DFT results

AlAgMg2Te4 [I-42m] by vdW-DF-cx → electron effective mass 0.15 electron masses
C6H5I2N [P212121] by HSE06+D3(BJ) (remark: doubtful) → electron effective mass 2.11 electron masses
AlCd2CuTe4 [I-42m] by r2SCAN → electron effective mass 0.11 electron masses
Na2PbZn2S4 [C2/m] by r2SCAN → electron effective mass 1.14 electron masses